First-principles data

Calculations on In2O3 in the Ia-3 structure with 3.12% substitution of In by Mn (9.5×10²⁰ cm⁻³) (periodic neutral impurity centers of point group 2, first coordination shell of 6 O, pristine r2SCAN lattice vectors, non-SOC calculation) with TASK on r2SCAN geometries (remark: not checked against measurements; another form is close in energy, and other methods may prefer it) yield a calculated mean energy of the lowest majority-spin Mn d gap level relative to the VBM of 0.96 eV, a calculated bottom of the lowest majority-spin Mn d level in the gap (above the valence band edge) of 0.94 eV, a calculated lowest majority-spin Mn d defect level in the band gap, top relative to the VBM of 0.97 eV, a fractional occupation of the lowest majority-channel Mn d level in the gap of 100 % and a share on Mn of the lowest majority-spin Mn d level in the gap of 46 %.

With LAK on r2SCAN geometries, we obtain for heavily manganese-doped 3C-SiC (F-43m, doping concentration 1.5×10²¹ cm⁻³, 3.12% C-site substitution) (periodic charge-neutral dopants, lattice of the undoped crystal from r2SCAN, site point group m, no spin-orbit coupling) (remark: not checked against measurements; another form is close in energy, and other methods may prefer it; the valence band edge is ill-defined) a calculated mean energy of the lowest majority-spin Mn d gap level relative to the VBM of 0.28 eV, a calculated bottom of the lowest majority-spin Mn d level in the gap (above the valence band edge) of -0.57 eV, a calculated lowest majority-spin Mn d defect level in the band gap, top relative to the VBM of 0.68 eV, a fractional occupation of the lowest majority-channel Mn d level in the gap of 100 % and a share on Mn of the lowest majority-spin Mn d level in the gap of 62 %.